When one triplet O2 molecule in amorphous CaMgSi2O6 (at one cell's lowest site, centred 2.24 Å from the nearest atom of the undisturbed glass, closest contact O to O 2.48 Å) is calculated with PBE0-D3(BJ) on r2SCAN+rVV10 geometries (remark: not checked against measurements; a learned potential made the glass; the search can miss sites where the gas takes an electron or reacts), the solution energy (relative to the free gas, negative if bound) is 0.50 eV.
We ran DFT-PBEsol on the In impurity on the (111) surface of Co (Fm-3m) (In dopant occupying a surface Co lattice site at the step foot, one dopant per 7.3 Å step length, non-reconstructed (332) vicinal slab, 11.3 Å terraces, close-packed B-step with a triangular microfacet) and found that its In magnetic moment is 0.1 μ_B.
We ran r2SCAN+rVV10 on CH4 on clean Si(111)-(2×2) with adatoms and rest atoms (molecular adsorption, coverage 0.65 nm⁻²) and found that its shortest nonbonded H···Si distance between adsorbate H and surface Si is 3.38 angstrom and its largest Δd(C-H) on adsorption is 0.003 angstrom.
When Ru (Fm-3m) (in biaxial tension in (110), equal strains in the plane, free along its normal) is calculated with DFT-r2SCAN (remark: past the first instability in r2SCAN), the strain along the plane normal under 4% biaxial strain is -2.0 %, the strain along the plane normal under 6% biaxial strain is -2.9 %, the strain along the plane normal under 8% biaxial strain is -3.7 %, the strain along the plane normal under 10% biaxial strain is -4.6 %, the strain along the plane normal under 12% biaxial strain is -5.5 % and the strain along the plane normal under 14% biaxial strain is -6.5 %.